Computed values

formula  space group  case  theory  result
Hf4PdCd  C2/m  (100) surface, 5.9 Å film  DFT-r2SCAN  D(E) averaged from about 0.2 eV below to about 0.2 eV above EF 1.927 states/eV per atom
Ge5SSeTe3  Cm  (010) surface, 8.2 Å film  PBE0@PBE  calculated minimum vertical band gap 1.987 eV